formula  symmetry  case  method  remark  result  measured
Nb3W5  Im-3m  neutral H interstitial, 32-atom cell, Nb-rich  r²SCAN+SOC  doubtful: it includes the strain energy of another functional's geometry  formation energy 0.11 eV  -
orthorhombic ordered PbS0.25Se0.75  Imm2  V_{S} (q = 0) defect, 32-site supercell, all Δμ = 0 relative to the elemental phases  PBEsol  -  formation energy 2.17 eV  -
Sc3Pt4In  R-3m  (10-10) surface, 4.0 Å film  HSE12s  -  density of states within about 0.2 eV of the Fermi level 0.464 states/eV per atom  -
orthorhombic RbBa2TaO5  Immm  (100) surface, 4.0 Å thick  HSE06  -  computed smallest direct gap 3.334 eV  -
Fe3B  Pnma  (010) surface, 9.8 Å film  PBEsol  -  net magnetic moment 1.50 μB/atom  -
trigonal BaIrAlO6  P312  -  PBEsol  -  elastic constant C44 32.59 GPa; Poisson's ratio (Hill average) 0.330; longitudinal speed of sound in a polycrystal 4.943 km/s; transverse speed of sound in a polycrystal 2.489 km/s; elastic Debye temperature 343.7 K  -
lithium chloride (LiCl)  -  (110)-cut slab, ca. 12 Å thick, outermost lithium exchanged for copper  PBEsol  -  mean distance to the nearest neighbour 2.226 Å; height between the outermost atoms 10.06 Å; distance from a replaced site to the nearest atom of the rest of the film 2.075 Å  -
trigonal Eu2O2S  P-3m1  (11-20) surface, 3.8 Å thick  PBEsol  -  work function 4.35 eV  -
tetragonal Ba2Y2Bi2S  I4/mmm  -  PET-OMat-S (machine-learned potential)  -  shear modulus (Hill average) 15.89 GPa; Young's modulus (Hill average) 41.66 GPa; elastic constant C11 91.43 GPa; elastic constant C12 17.33 GPa; elastic constant C13 14.77 GPa; elastic constant C33 60.42 GPa  -
rhombohedral Ba2BiTaO6  R-3  Rh_{Ta} defect, 1-in-4 replacement  PBEsol+SOC  -  net spin moment of the cell 1.91 μB; largest spin moment on one atom 0.983 μB; largest orbital moment on one atom, in size 0.149 μB  -
monoclinic Rb2NbF2Br4  C2/m  -  PBEsol  -  formation energy -1.99 eV/atom  -
tetragonal Y2IrSi2  P4/mbm  -  SCAN+rVV10  -  density of states within about 0.2 eV of the Fermi level 0.472 states/eV per atom  -
chalcopyrite copper aluminium diselenide  I-42d  In_{Cu} defect, 1-in-10 replacement  r²SCAN+D3(BJ)-ATM+SOC  doubtful: it includes the strain energy of another functional's geometry  substitution energy 1.76 eV  -
trigonal vanadium(III) chloride (VCl3)  P-31m  -  HSE06+D3  -  lattice constant a 6.055 Å; lattice constant c 5.967 Å; density 2.757 g/cm³; mean distance to the nearest neighbour 2.380 Å; mean spacing of the layers 5.967 Å  VCl3 (R-3): density = 2.87 g/cm³ (X-ray density)
trigonal Ca2TeCl2  P-3m1  (11-20) surface, 9.0 Å thick  SCAN  -  electron affinity 1.83 eV  -
monoclinic ordered AlAs0.25P0.25Sb0.5  C2  -  HSE06  -  hole mass (harmonic mean over directions) 0.301 m_e; energy of mixing from Al2AsSb and Al2PSb in the I-42d structure 1.092 meV/atom  -
ZrRuFeSn  F-43m  (110) surface, 8.9 Å film  BEEF-vdW  doubtful: it includes the strain energy of another functional's geometry  surface energy 1.84 J/m2  -
trigonal Y2CN2O2  P-3m1  (11-20) surface, 9.2 Å thick  HSE12  -  computed band gap 4.39 eV  -
SrNi2Ga2  -  (101)-cut slab, around 12 Å in thickness, indices relative to the ordered structure's axes, outermost Ga exchanged for In  MS-PBEl  doubtful  density of states within about 0.2 eV of the Fermi level 0.536 states/eV per atom  -
chalcostibite copper antimony disulfide  -  Ge_{S} defect (3-fold site), 1-in-16 replacement  r2SCAN  doubtful  substitution energy 2.23 eV  -
L12 Pt3Sn  -  In_{Pt} defect, 1-in-24 replacement  r2SCAN  -  lattice constant a 4.042 Å; mean distance from the doped site to its 12 nearest neighbours 2.873 Å; change in volume per atom 1.226 %  -
Bi5SbS3Te6  -  Se_{Te} defect (site 2 of 6) in a sheet, 1-in-12 replacement  HSE06  doubtful  ionization energy 5.50 eV  -
trigonal BaV2F6  P-31m  (11-20) surface, 11.0 Å thick  HSE06  not the ground state  surface energy 0.63 J/m2  -
triclinic Ba3Sr3Ca8  P-1  Ba_{Ca} (q = 0) defect (next to 4 Ba, 6 Ca and 2 Sr), 28-atom supercell  r²SCAN+SOC  -  density of states within about 0.4 eV of the Fermi level 1.283 states/eV per atom  -
rhombohedral Pd3Se4  R-3m  V_{Se} (q = 0) defect (site 2 of 2), 28-atom supercell  rVV10  -  density of states within about 0.4 eV of the Fermi level 0.444 states/eV per atom  -
monoclinic CoCu2Al  C2/m  (010) surface, 8.1 Å thick  BEEF-vdW  -  work function 4.23 eV  -
SrGeN2  I-42d  (110) surface, 4.0 Å film  r2SCAN  -  surface energy 1.13 J/m2  -
chalcopyrite copper aluminum sulfide  -  Te_{Al} defect, 1-in-8 replacement  HSE06  doubtful: it includes the strain energy of another functional's geometry  substitution energy 5.43 eV  -
GeSb4S7  P-3m1  Al substituting for Ge, 1 in 4  r²SCAN+rVV10  doubtful  substitution energy -1.30 eV  -
orthorhombic Pb5Sn3Te8  Cmmm  Ge_{Pb} defect (site 3 of 3), 1-in-10 replacement  MACE-MPA-0 (machine-learned potential)  doubtful: the cells may differ in a second way, such as a distortion that only some of them made, so their differences needn't come from the stated change  substitution energy 0.78 eV  -
orthorhombic Ta6Mo5Co  Immm  (001) surface, 6.7 Å thick  r2SCAN  -  mean distance to the nearest neighbour 2.711 Å; distance between the film's outermost nuclei 4.519 Å; shortest distance between two atoms 2.692 Å  -
orthorhombic Co10Ni5Pt  Immm  -  EAM (force field)  -  transverse speed of sound in a polycrystal 2.572 km/s; elastic Debye temperature 384.3 K  -